Computed values

[r2SCAN+U] Cs2UBr6 (Fm-3m): magnetisation μ0M = 0.066 T